DFT-PBEsol run on Pb₂SnSe₃ (P3̄m1) finished: density = 7.701 g/cm³, mean distance to the nearest neighbour = 3.013 Å, lattice constant a = 4.274 Å, lattice constant c = 10.49 Å, mean distance from the Se site to its 6 nearest neighbours = 3.025 Å
DFT-PBEsol run on BaN2 (I4/mmm) finished: density = 5.160 g/cm³, mean distance to the nearest neighbour = 1.709 Å, lattice constant a = 4.032 Å, lattice constant c = 6.546 Å, mean distance from the Ba site to its 10 nearest neighbours = 2.865 Å
DFT-PBE run on TaNbN (P3m1) finished: density = 11.65 g/cm³, mean distance to the nearest neighbour = 2.174 Å, lattice constant a = 3.125 Å, lattice constant c = 4.851 Å, mean distance from the N site to its 6 nearest neighbours = 2.176 Å
DFT-PBE run on alpha-quartz SiO₂ finished: density = 2.483 g/cm³, mean distance to the nearest neighbour = 1.636 Å, lattice constant a = 5.023 Å, lattice constant c = 5.518 Å, shortest distance from Si to another atom = 1.636 Å; vs experimental value: density 2.651 g/cm³ (low quartz (trigonal)), a = 4.913, c = 5.405 Å (α-quartz)